DFT results

optB86b-vdW run on stack of α-In2Se3-type Ga2Se3 (fourfold side up), α-In2Se3-type Ga2Se3 (fourfold side down) and α-In2Se3-type Ga2Se3 (fourfold side down) (bottom to top) in AcBbA BcCaB CaAbC stacking, stacking written from the bottom layer up, anion sites capitalized (remark: not checked against measurements; rough, as the gap is nearly or fully closed; sensitive to the choice of valence shells) finished: binding energy per interface between layers = 19.65 meV/Å^2
HSE06 on r²SCAN geometries run on amorphous oxide of In and Zn in the atomic ratio 1:1, O atom (of a hydroxyl; neighbours In at 2.12 Å (which has 6 O), In at 2.18 Å (6 O); H at 1.007 Å; 1.01 Å from the defect) at interstitial H (charge -1; as a hydroxyl; nearest metals In at 2.5 Å, In at 2.7 Å, In at 2.8 Å, In at 2.8 Å and In at 3.1 Å) (remark: such values missed their lab check; a learned potential made the glass; it may ionize in a larger cell; metals trap two of the electrons, and in HSE06 such forms are almost never as stable as charge +1) finished: nuclear quadrupole coupling constant C_Q of ¹⁷O = 5.39 MHz, asymmetry parameter η of the electric field gradient tensor = 0.39
DFT-r2SCAN run on W dissolved interstitially in low-k organosilicate glass (SiCOH) with two CH3 groups for every three Si, defect charge 0, ensemble average over cells (remark: the glass is a bond-switching model) finished: Bader charge of W at the start of migration = 1.71 e, total spin moment at the initial state (IS) of the hop = 0.5 μ_B, closest-atom distance from W at the starting site for migration = 1.68 angstrom, glass strain energy at the initial minimum of the migration path = 12.00 eV
B3LYP-D4/C-PCM run on second saddle point on the aqueous acid-hydrolysis pathway of the Si-N bond in Si(NH2)2(OH)-NHSiH3, a Si3N4 cluster model, with H3O⁺, 4 further explicit waters, etchant at 1 mol/L, associative path; at this point: H transfer finished: interatomic distance r(Si-N) for the bond to the departing group = 1.736 angstrom, magnitude of the unstable-mode frequency = 267 1/cm
ωB97X-D3(BJ) run on TS of the ligand exchange SiH2I2(g) + SiH(CH3)3(g) → SiH3I(g) + SiI(CH3)3(g), on the singlet potential energy surface finished: r(Si–I) for the bond being formed = 2.97 angstrom, Mayer's bond order for the nascent silicon-iodine bond = 0.43
PBEsol ΔSCF on r²SCAN geometries run on monoclinic hafnium(IV) oxide, Hf monovacancy neighboring a substitutional Nb impurity at the Hf site, charge -3, atom: O with 1 Nb at 1.85 Å and 1 Hf at 2.02 Å, 1.9 Å from the defect (remark: such values missed their lab check) finished: O 1s BE shift referenced to the same crystallographic site in the pristine host = -0.77 eV, ΔE_B(O 1s) relative to the perfect-crystal O site average = -1.00 eV
PBEsol on r²SCAN geometries run on a-SiO2 surface at a free OH coverage of 1.4 per nm², one impact of a neutral 25 eV Kr atom, 0 K slab, normal-incidence trajectory whose line lies 0.34 Å from O 0.6 Å under the top and 1.46 Å from Si 1.2 Å under the top (remark: not checked against measurements; a longer run might end differently; one trajectory, not a mean; a learned potential made the glass; too near zero to tell its sign) finished: net reaction energy of the Kr impact, relaxed slab with Kr and all ejecta at rest, against the untouched slab and free projectile = -0.02 eV
ωB97M-V//ωB97X-D3(BJ) run on gas-phase formation of SiClF3 and SiCl3F from SiF4 and SiCl4 via ligand exchange (remark: not checked against measurements) finished: enthalpic barrier at 298 K from infinitely separated reactants along the singlet reaction path = 166.9 kJ mol⁻¹